Task: estimate the DFT (r2SCAN) result for the N(O)–v(Sc) complex in cubic Sc2O3 (C1-symmetric defect with net charge 0).
Answer: N–O bond length at the defect 1.257 Å and net μ_spin 2 μB

Task: estimate the DFT (r2SCAN) result for an O vacancy with added 2 H near the interface of amorphous HfO2 on amorphous SiO2 (1.5 Å into the amorphous SiO2 from interface 1) (remark: one site in one model; the carrier is trapped on other atoms nearby; includes a wider rearrangement of the stack; not checked against measurements).
Answer: total energy gain from adding 2 free H atoms, with the Fermi level at the bottom of the conduction band of amorphous HfO2 5.70 eV

Task: estimate the PBE0-D4//rev-vdW-DF2 result for solid Y2(OtBu)2(C5H5)4 (hypothetical molecular crystal, P21/c, primitive cell containing 2 f.u., structure prototype: the Er analog) (remark: the same calculation in rev-vdW-DF2 missed its lab check on differences between like compounds; melting and decomposition are ignored; this method overstates metal-organics' vapor pressures, on average over tenfold; a very soft mode may overstate the entropy and pressure).
Answer: log₁₀(P_sat/Pa) at 25 °C -7.1, log₁₀(P_sat/Pa) at 200 °C 2.0, log₁₀(P_sat/Pa) at 250 °C 3.6, log₁₀(P_sat/Pa) at 300 °C 4.8 and sublimation point at 1 Torr 476 K

Task: estimate the r2SCAN on r2SCAN+rVV10 geometries result for an N atom (in C8H24N4Ta; bonded to 2 C and Ta, and to Zr of the surface; one of 2 alike) of the adsorbed product of the step O-H* + Ta(NMe2)5 → O-Ta(NMe2)4* + HNMe2 on hydroxyl-covered monoclinic ZrO2(001) with a bridging OH density of 7.5 × 10¹⁴ cm⁻² (coverage 0.93 × 10¹⁴ cm⁻²) (remark: the product may have lower forms).
Answer: ground-state Bader charge of N -1.24 e, Bader charge of N with the core hole (hole charge included) -1.19 e, gain in QTAIM electron population of the adsorbate due to the core hole (exaggerates the charge transfer) 0.19 and range of initial-state N 1s core-level shifts among like atoms (max − min) 0.23 eV

Q: What does HSE06 ΔSCF on r2SCAN+rVV10 geometries give for a Cl atom (bonded to Cu of the surface) of reacted SiCl4 (split into Cl3Si (on Cu and O) and Cl (on Cu)) on bare Cu2O(111) (coverage 0.81 per nm²) (remark: its lab check passed, but had no case like this; another termination may be more stable; the surface is metastable, as it has a lower form; includes a rearrangement of the slab; other products may be lower)?
A: The Cl 2p3/2 core ionization energy (relative to the vacuum level of the surface with no adsorbate, calibrated using one experimental peak) is 203.05 eV.

Q: What does DFT (r2SCAN) give for Sb hopping between interstitial positions in orthorhombic NiSi in Pnma (cell setting with b < a < c)?
A: The Bader charge on Sb at the saddle point is 0.35 e, the Sb magnetic moment at the saddle point is 0 μB, the relaxation volume ΔV_rel at the transition state is 30.1 Å3, the d_min(Sb-Ni) at the TS is 2.36 Å and the d_min(Sb-Si) at the TS is 2.57 Å.

Q: What does r2SCAN-D4/SMD//B3LYP-D4 give for Si–H bond cleavage in the silicon cluster model Si(SiH3)3-H by OH⁻ in aqueous solution (4 additional explicit water molecules, 1 M etchant, associative mechanism) (remark: this method missed its lab check)?
A: The Gibbs energy change ΔG for forming the prereaction complex from the separated reactants at 25 °C is 26.7 kJ/mol, the ΔG‡(TS1) vs. separated reactants (Si–O formation, 25 °C) is 53.4 kJ/mol, the free energy ΔG of the reaction intermediate referenced to infinitely separated reactants (adduct, 25 °C) is 43.2 kJ/mol, the ΔG‡ of TS2 (Si–H scission with H transfer, 25 °C) measured from the separated reactants is 65.1 kJ/mol and the Gibbs free energy change from the separated reactants to the product complex at 25 °C is -53.9 kJ/mol.

Q: What does r2SCAN ΔSCF on r2SCAN+rVV10 geometries give for a C atom (in C3H11HfO3Si; bonded to 3 H and Si; one of 3 alike) of the adsorbed product of the step Hf-O-H* + SiMe3(NMe2) → Hf-O-SiMe3* + HNMe2 (earlier: HfCl4 binds at O-H and loses Cl as HCl, then H2O replaces the grafted group's Cl with OH, releasing HCl (three times)) on silanol-terminated SiO2 (α-cristobalite, (101) face) with 4.9 single ≡Si–OH sites per nm² (coverage 0.61 × 10¹⁴ cm⁻²) (remark: not checked against measurements; the product may have lower forms)?
A: The C 1s core-level shift relative to C bonded to 3 H and one Si in gas-phase SiMe3(NMe2) is 0.00 eV.

Q: What does r2SCAN+rVV10 give for the reaction Si-H* + Al(iBu)3 → Si-Al(iBu)2* + isobutane (ligand exchange on a hydrogen-ended surface) on 2×1-reconstructed Si(100) surface with each dimer atom capped by a single hydrogen atom (cell area 1.18 nm²) (remark: not checked against measurements)?
A: The pre-reaction adsorption energy (negative = energetically favorable) is -0.86 eV, the final-state energy with the by-product desorbed, referenced to the isolated reactants is -0.99 eV, the relative energy of the adsorbed product state before desorption (separated reactants = 0) is -1.28 eV and the ΔE for desorption of the volatile product is 0.30 eV.

Task: estimate the HSE06-D3(BJ)//r2SCAN+rVV10 result for the etch step (*Ge)GeCl3 + *Ge-Cl → *Ge + *Ge + GeCl4(g) (GeCl4 leaving, with a neighbour's Cl; once the site has reacted with 2 Cl2) on Si0.5Ge0.5(100)(2×1) with one Cl per dimer atom (Ge site with initial bonds d(Ge–Cl) = 2.17, 2.17 and 2.18 Å, d(Ge–Ge) = 2.57 Å, A_cell = 1.22 nm²) (remark: r2SCAN+rVV10 missed its lab check on desorption; includes the strain of a crowded layer; one random arrangement of the alloy).
Answer: ΔE_rxn including desorption of the products 0.00 eV and desorption energy of the gaseous reaction product 0.36 eV

Q: What does binary-encounter-Bethe (BEB) theory on G0W0 levels//ωB97X-D3(BJ) give for gaseous acnac (name: the neutral radical of the 4-methylamino-3-penten-2-onato ligand) (remark: not checked against measurements)?
A: The 10 eV total electron ionisation (EI) cross-section is 0.104 Å², the 12 eV total electron ionisation (EI) cross-section is 0.702 Å², the 15 eV total electron ionisation (EI) cross-section is 2.13 Å², the 20 eV total electron ionisation (EI) cross-section is 6.13 Å², the 30 eV total electron ionisation (EI) cross-section is 12.3 Å² and the 50 eV total electron ionisation (EI) cross-section is 17.6 Å².

Task: estimate the B3LYP-D4/C-PCM with no outer waters result for the aqueous [ReO3(C2H4O2)(OH)] complex (distorted trigonal bipyramidal, singlet, ligand bound by 1 carboxyl O, protonated at carboxyl O; ligand, in any protonation state: acetate).
Answer: highest ν_harm 3686 cm⁻¹

Task: estimate the DFT (r2SCAN) result for the Ti-H pair (Ti on Rh's site and interstitial H) in Rh in Fm-3m (108-site supercell, 3.31 Å apart, sharing 3 host neighbours, H beside 6 Rh).
Answer: closest H-Rh contact 1.94 Å

Q: What does DFT (r2SCAN) give for an In atom (with a share of the trapped electrons; neighbours O at 2.23, 2.25, 2.28, 2.28 and 2.39 Å; nearest metal Ga at 2.65 Å; 2.62 Å from the defect) at interstitial H (charge -1; as a hydroxyl; nearest metals Ga at 2.4 Å, In at 2.5 Å, In at 2.6 Å, Ga at 2.9 Å and In at 3.1 Å) in amorphous In-Ga-Zn oxide (In:Ga:Zn = 3:1:1) (remark: such values missed their lab check, which had only other elements; a learned potential made the glass; it may ionize in a larger cell; metals trap two of the electrons, and in HSE06 such forms are almost never as stable as charge +1; includes a lasting rearrangement of the glass)?
A: The C_Q(¹¹⁵In) is -219 MHz and the asymmetry ηQ of the quadrupole coupling tensor is 0.50.

Task: estimate the LAK on r2SCAN geometries result for an O atom (bonded to 1 Ga and 3 Zn; 3.73 Å from the defect) at interstitial H (charge -1; as a hydroxyl; nearest metals Zn at 2.5 Å, Zn at 2.5 Å, Zn at 3.3 Å, Zn at 3.4 Å and Zn at 3.6 Å) in amorphous Ga-Zn mixed oxide with a molar Ga-to-Zn ratio of 1:5 (remark: such values missed their lab check; a learned potential made the glass; it may ionize in a larger cell; metals trap two of the electrons, and in HSE06 such forms are almost never as stable as charge +1).
Answer: C_Q (e²qQ/h) of ¹⁷O 2.50 MHz

Q: What does PBEsol on HSE06 geometries give for Tc substituting for Hf in monoclinic hafnium dioxide in P2_1/c, monoclinic (charge 0, spin 3/2, about C1 symmetry, nucleus: Hf with 7 O at 2.05 to 2.27 Å, 3.35 Å from the atom with the most spin)?
A: The net unpaired spin inside the atomic Voronoi polyhedron is 0.010 electrons.

Q: What does HSE06 on r2SCAN geometries give for SiC in F-43m (in uniaxial strain normal to (100), lateral lattice held) (remark: past the first instability in r2SCAN; on a coarse k-mesh that may miss the band edges)?
A: The energy gap Eg at the strain of maximum r2SCAN stress is 0.14 eV.

Q: What does r2SCAN ΔSCF on r2SCAN+rVV10 geometries give for a C atom (in a molecule with no bond to the surface; bonded to N and 3 C; one of 2 alike) of intact adsorbed Mo(NtBu)2(NMe2)2 on NH2- and NH-covered beta-phase Si3N4(0001) (6.0 and 6.0 per nm², respectively) (coverage 0.67 × 10¹⁴ cm⁻²) (remark: its lab check passed, but had no case like this)?
A: The C 1s core ionization energy (relative to the vacuum level of the surface with no adsorbate, calibrated using one experimental peak) is 290.62 eV.

Q: What does r2SCAN+rVV10 on rescaled r2SCAN geometries give for He(i) in hexagonal WC in P-6m2 (at 1 bar He, assuming no compound formation) (remark: not checked against measurements)?
A: The log₁₀ ceq (dissolved He atoms per host atom, T = 100 °C) is -79.4, the log₁₀ ceq (dissolved He atoms per host atom, T = 400 °C) is -47.0 and the log₁₀ ceq (dissolved He atoms per host atom, T = 800 °C) is -31.9.

Task: estimate the DFT (r2SCAN) result for an O atom (bonded to 2 Ga and 1 Zn; 3.18 Å from the defect) at an O vacancy holding one H (charge +1; as H on metal; the missing O was bonded to 1 Ga and 3 Zn; nearest metals Zn at 1.7 Å, Zn at 2.0 Å, Ga at 2.1 Å, Zn at 2.9 Å and Ga at 3.4 Å) in amorphous Ga-Zn mixed oxide with a molar Ga-to-Zn ratio of 1:1 (remark: not checked against measurements; a learned potential made the glass; without the cell's charged background, about 0.2 eV higher per unit of positive charge; with the core hole its sign may differ).
Answer: initial-state contribution to the O 1s binding energy shift from the average over O atoms in the defect-free film 0.13 eV and initial-state ΔBE(O 1s) vs. the same atom without the defect -0.04 eV

Task: estimate the optB88-vdW//rev-vdW-DF2 result for the reaction MoO2I2* + H* → MoO2I* + HI* on the Mo(111) surface (remark: this method puts whole depositions too far uphill; a bond is so stretched that an adsorbate may be little more than its pieces; a pose with a barely broken bond is lower).
Answer: reaction energy with each species adsorbed separately 2.32 eV

Task: estimate the CCSD(T)//ωB97X-D3(BJ) result for the gas-phase dissociation CuH(vtms) → Cu(vtms) + H (vtms: vinyltrimethylsilane) (remark: not checked against measurements).
Answer: bond strength (BDE, 0 K) 3.61 eV

Task: estimate the DFT (r2SCAN) result for an In atom (bonded to 6 O; 3.22 Å from the defect) at an O vacancy (charge +2; the missing O was bonded to 2 In and 1 Ga; nearest metals Ga at 2.6 Å, In at 2.6 Å, In at 2.8 Å, In at 3.2 Å and In at 3.4 Å) in amorphous In-Ga oxide (In:Ga = 2:1) (remark: not checked against measurements; a learned potential made the glass; includes a lasting rearrangement of the glass; without the cell's charged background, about 0.2 eV higher per unit of positive charge; with the core hole its sign may differ).
Answer: initial-state contribution to the In 1s binding energy shift from the average over In atoms in the defect-free film 0.47 eV and initial-state ΔBE(In 1s) vs. the same atom without the defect 0.02 eV

Q: What does rev-vdW-DF2 give for AlH2_ads → AlH_ads + H_ads on aluminum-terminated Ni2Al3(10-11) (remark: this method missed its lab check)?
A: The Ea from the adsorbed reactant is 0.25 eV.

Q: What does optB88-vdW//rev-vdW-DF2 give for the reaction Al(CH3)2Cl2* + ZrCl3* → Zr(CH3)Cl3* + Al(CH3)Cl2* on Al-terminated D023-ZrAl3(110) (remark: the same calculation in rev-vdW-DF2 missed its lab check; the saddle is only one stage's, and another may be higher; DFT didn't follow the whole path)?
A: The Ea relative to separately adsorbed reactants is 0.66 eV.

Task: estimate the DD-RSH-CAM result for Ge(In) in cubic ordered In0.25Al0.75As in P-43m (ordered phase of the alloy) (remark: a lower state may be missing; a charge may not be stable; a further charge may be stable; this method missed its lab check).
Answer: q_min (lowest stable charge state) -1 e

Task: estimate the r2SCAN+rVV10 result for barium-doped ZrO2 in the polar Pca2_1 phase, Ba on 6.25% of cation sites with compensating V_O on 3.12% of O sites (in-plane lattice fixed to the polar phase's (001) plane at -2% biaxial strain, most stable orientation of this phase, one Zr30Ba2O62 special quasirandom structure).
Answer: ECN of Ba 6.7, average bond length of Ba 2.617 Å, ECN of Zr 6.5, average bond length of Zr 2.138 Å, ECN of O 3.2 and average bond length of O 2.138 Å

Task: estimate the HSE06 on r2SCAN geometries result for an O atom (neighbours Ga at 1.85 Å (which has 4 O), Ga at 1.86 Å (4 O), In at 2.23 Å (5 O); 2.84 Å from the defect) at an O vacancy holding one H (charge +1; as H on metal; the missing O was bonded to 1 In and 2 Ga; nearest metals Ga at 2.1 Å, In at 2.5 Å, Ga at 2.6 Å, Ga at 3.2 Å and Ga at 3.4 Å) in amorphous mixed oxide of indium, gallium and zinc in the atomic proportions 1:4:1 (remark: such values missed their lab check; a learned potential made the glass).
Answer: C_Q (e²qQ/h) of ¹⁷O 6.21 MHz and asymmetry ηQ of the quadrupole coupling tensor 0.19

Task: estimate the r2SCAN+rVV10 result for the etch step *NbCl3 + *Cl → NbCl4(g) (the Nb is an adatom, and takes Cl from the terrace) on Nb(110) with 3.3 Cl per nm² on its terrace (1.23 nm² cell) (remark: not checked against measurements; a higher saddle may lie on the way; the open-shell product is less sure; the saddle may be that of another motion).
Answer: largest cumulative energy rise from any state to a later one on the reaction and desorption pathway 6.02 eV

Q: What does PBEsol ΔSCF on HSE06 geometries give for a Si atom (bonded to 1 F at 1.58 Å and 3 O at 1.61 Å; bonded to the added F; 5.7 Å into the amorphous SiO2 from the other interface) at a Si dangling bond (backed by three O) with added F (charge 0; 5.6 Å into the amorphous SiO2 from the interface) in a stack of nitrided Si(001)/SiO2 stack (remark: atoms' shifts narrowly missed their lab check; one small model of the interface; the frozen core made Si's shifts 12% too large in test molecules)?
A: The Si 2p BE shift vs. the same atom without the defect is 0.95 eV, the Si 2p initial-state shift referenced to the same atom without the defect is 0.74 eV and the Si 2p ΔBE, final-state part (with defect minus without, same atom) is 0.21 eV.

Task: estimate the r2SCAN molecular dynamics result for the recoil ejection of ZnF from the surface of rearranged form of fluorinated wurtzite ZnO(10-10), with F (kick along the outward normal to the group ZnF as a whole with ligands that it shared with its neighbours, which has 3 Zn-F, 1 Zn-O and 1 F-Zn bonds to the surface and whose Zn lies 1.34 Å below the highest atom, 1.34 nm² cell at 0 K, one trajectory after a recoil of 6.119 eV, the departing fragment being the kicked atoms with any ligands that hung on them, less any that have broken away) (remark: may be off, as the trajectory didn't conserve energy well).
Answer: decelerating force on the departing fragment at 15.28 fs 4.16 eV/Å, decelerating force on the departing fragment at 32.36 fs 2.06 eV/Å, decelerating force on the departing fragment at 53.36 fs 1.37 eV/Å, decelerating force on the departing fragment at 74.36 fs 0.80 eV/Å, decelerating force on the departing fragment at 104.36 fs 2.23 eV/Å and decelerating force on the departing fragment at 146.36 fs 1.85 eV/Å

Task: estimate the harmonic transition-state theory on optB88-vdW//rev-vdW-DF2 result for CHCHCHCHCCH2C(ads) → CHCCHCHCCH2C(ads) + H(ads) on the Ir(100) surface (remark: the same calculation in rev-vdW-DF2 missed its lab check on barriers).
Answer: log₁₀ of the forward rate constant kf (s⁻¹) at 200 °C 11.7, log₁₀ of the forward rate constant kf (s⁻¹) at 300 °C 11.9, log₁₀ of the forward rate constant kf (s⁻¹) at 400 °C 12.1 and log10 kb (s⁻¹ per site, unit coverages) at 300 °C 5.6